DFT results

tetrachlorogermane (GeCl4) (C2/c)
functional: HSE06+D3
density: 2.200 g/cm^3
⟨dNN⟩: 2.111 angstrom
lattice parameter a: 11.87 angstrom
cell parameter along the b axis: 5.605 angstrom
length of lattice vector c: 10.98 angstrom
cell angle beta (conventional cell): 117.5 deg